Computed values

AlInScN3 (P3m1), neutral N self-interstitial (N(i)), supercell size: 48 atoms, reference: pure elements / MACE-MPA-0 (machine-learned potential) (remark: doubtful) / ΔEf: 2.02 eV
CsKMg2Sb2 (P4mm), neutral Cs interstitial, 24-atom cell, from the pure elements / PET-MAD-S 1.6 (machine-learned potential) / ΔEf: 1.50 eV
Al2W3Zr3C4 (P-3m1), neutral C-on-Al antisite (CAl), supercell size: 48 atoms, reference: pure elements / vdW-DF3-opt1 (remark: doubtful: it includes the strain energy of another functional's geometry) / ΔEf: 3.96 eV
Zr7Te (Fm-3m), neutral Te vacancy, 32-atom cell, Zr-rich / HSE (remark: doubtful: it includes the strain energy of another functional's geometry) / ΔEf: 3.71 eV
Os2LaB2 (Fddd), neutral La-on-Os antisite (LaOs), supercell size: 30 atoms, reference: pure elements / r²SCAN / ΔEf: 2.06 eV
ordered InP0.6Sb0.4 (C2), neutral Sb-on-P antisite (SbP) (site 1 of 2), supercell size: 30 atoms, reference: pure elements / PET-MAD-S 1.6 (machine-learned potential) / ΔEf: 0.39 eV
Al8NiZr2 (P4/mmm), neutral Zr self-interstitial (Zr(i)), supercell size: 44 atoms, reference: pure elements / GGA-PBEsol / ΔEf: -0.05 eV
NbMn4In (F-43m), neutral In vacancy, 24-atom cell, from the pure elements / WC (remark: doubtful: it includes the strain energy of another functional's geometry) / ΔEf: 4.08 eV
Ti3WO8 (Immm), neutral Ti vacancy (VTi) (site 2 of 2), supercell size: 36 atoms, reference: pure elements / HSE (remark: doubtful: it includes the strain energy of another functional's geometry) / ΔEf: 3.91 eV
ordered Ba0.25Sr0.75ZrO3 (Pm), neutral Sr vacancy (VSr) (site 1 of 3), supercell size: 40 atoms, reference: pure elements / MACE-MPA-0 (machine-learned potential) / ΔEf: 7.16 eV
GaPdF6 (P-1), neutral F vacancy (VF) (site 2 of 3), supercell size: 32 atoms, reference: pure elements / r²SCAN / ΔEf: 2.52 eV
W4SrO12 (Im-3m), neutral W self-interstitial (W(i)), supercell size: 34 atoms, reference: pure elements / vdW-DF2 (remark: doubtful: it includes the strain energy of another functional's geometry) / ΔEf: 4.74 eV
Al2Cu2Ni (R3m), neutral Al-on-Cu antisite (AlCu) (next to 3 Al, 6 Cu and 3 Ni), supercell size: 35 atoms, reference: pure elements / DFT-LDA (remark: doubtful: it includes the strain energy of another functional's geometry) / ΔEf: -0.99 eV
Al6PAs5 (P-4m2), neutral Al vacancy (site 1 of 3), 48-atom cell, from the pure elements / HSE (remark: doubtful: it includes the strain energy of another functional's geometry) / ΔEf: 5.44 eV
PbCd3SeTe3 (Pmm2), neutral Pb vacancy, 32-atom cell, from the pure elements / r²SCAN / ΔEf: 1.78 eV
Al6Rh2CoRu3 (Cmmm), neutral Ru vacancy (VRu) (site 2 of 2), supercell size: 36 atoms, reference: pure elements / GGA-PBEsol (remark: doubtful) / ΔEf: 1.86 eV
Ga2PdY (Cmcm), neutral Y-on-Pd antisite (YPd), supercell size: 32 atoms, reference: pure elements / SevenNet-0 (machine-learned potential) / ΔEf: 2.11 eV
PdIrCs2O6 (P-3m1), neutral H at an interstitial site (H(i)), supercell size: 30 atoms, reference: pure elements / DFT-LDA (remark: not the ground state; doubtful: it includes the strain energy of another functional's geometry) / ΔEf: -1.27 eV
Al2Ga4N5P (Cm), neutral Ga vacancy (VGa) (site 1 of 4), supercell size: 36 atoms, reference: pure elements / r2SCAN+D4 (remark: doubtful: it includes the strain energy of another functional's geometry) / ΔEf: 6.00 eV
LiLa2CuO2S2 (P-4m2), neutral Li vacancy, 32-atom cell, from the pure elements / SevenNet-l3i5 (machine-learned potential) / ΔEf: 2.10 eV
ordered Ga0.625Al0.375Sb (Amm2), neutral Ga-on-Sb antisite (GaSb) (site 3 of 5), supercell size: 32 atoms, reference: pure elements / HSE (remark: doubtful: it includes the strain energy of another functional's geometry) / ΔEf: 2.27 eV
vanadyl phosphate (VPO5), neutral vanadium-on-P antisite in a sheet, supercell size: 28 atoms, reference: pure elements / HSE (remark: doubtful) / ΔEf: 0.12 eV
Pd3Tl2S2 (R-3m), neutral S vacancy, 28-atom cell, from the pure elements / GGA-PBEsol / ΔEf: 2.16 eV
GaFe14Mn (Cmmm), neutral Fe vacancy (VFe) (site 3 of 6), supercell size: 32 atoms, reference: pure elements / r²SCAN / ΔEf: 1.50 eV